Simulation summary

Al₂CuNi₃Ti₂ [P3m1] by r2SCAN meta-GGA → DOS near E_F (about ±0.4 eV) 0.526 states/eV per atom
Ca₆SeTeS₄ [C2] by r2SCAN meta-GGA → volume per atom 25.2 A^3/atom
CuTiZr₂, (110)-cut slab, about 11 Å thick, with Au for the outermost Cu by HSE06 hybrid DFT → calculated band-gap energy 0.00 eV
In₅Ag, (010)-cut slab, about 13 Å thick, with Ga for the outermost In by DFT (PBEsol) → calculated band-gap energy 0.00 eV
Al₈WHf₃ [R3m] by r2SCAN meta-GGA → a-axis length 5.179 Å, c-axis length 25.41 Å
(100) Zn₅SeTe₄ surface [I4̄m2], 8.5 Å film by DFT-LDA (remark: doubtful: it includes the strain energy of another functional's geometry) → γ_surf 0.48 J m⁻²
(110) BeCsCl₃ surface [C2/m], 14.0 Å film by DFT (PBEsol) → EA 1.08 eV
fluorite-type cobalt disilicide [Fm3̄m], Cd incorporated on the Si sublattice, 25% Cd by PBEsol+DMFT → largest long-lived d-shell local moment in the paramagnetic state 0.087 μ_B, largest instantaneous d-shell magnetic moment 1.303 μ_B